Task: estimate the r2SCAN+rVV10 result for LiPbYCl$_6$ [No. 163].
Answer: electron eff. mass (ab plane) 1.4 m_0 and electron mass parallel to the c-axis 0.92 m_0

Task: estimate the r²SCAN result for ScIr$_4$B [No. 191].
Answer: ħω_p (intraband, unscreened) 3.61 eV, lowest principal unscreened plasma frequency 3.28 eV, lowest volume plasmon energy E$_p$ 15.66 eV, plasmonic figure of merit −ε′/ε″ at 633 nm 0.24, solar absorptance of an opaque sample 35 % and visible transmittance T$_{vis}$ at a film thickness of 10 nm 17 %

Task: estimate the r²SCAN result for the 193Ir Mössbauer spectrum of Hf2IrZn [P21/m].
Answer: δ(Ir) relative to metallic Ir 2.11 mm/s

Q: What does r²SCAN give for Nb$_2$CuGa [No. 123]?
A: The average interband contribution to Im(ε) in the 800–2500 nm range is 33.

Task: estimate the r²SCAN result for Sc$_5$P$_4$S [No. 87].
Answer: ε$_2$^inter(0.5 eV) 2.3, ε$_2$^inter(0.75 eV) 0.96, ε$_2$^inter(1 eV) 1.1, ε$_2$^inter(1.25 eV) 3.7, ε$_2$^inter(1.5 eV) 7.9 and ε$_2$^inter(2 eV) 9.6

Task: estimate the r²SCAN result for AgAu$_5$Bi [No. 123].
Answer: n(Bi 6p) per atom summed over filled states 3.3 and occupied Bi 6p band center relative to the Fermi level -3.35 eV

Task: estimate the HSE result for LiHgUCl$_6$ [No. 149].
Answer: theoretical E$_g$^dir 1.59 eV

Task: estimate the r²SCAN result for La8Cu7O19 [C2/c].
Answer: elastic modulus c$_{44}$ 61.0 GPa, elastic modulus c$_{55}$ 57.7 GPa, elastic modulus c$_{66}$ 53.7 GPa, elastic modulus c$_{15}$ -6.5 GPa, elastic modulus c$_{25}$ -0.5 GPa and elastic modulus c$_{35}$ 8.0 GPa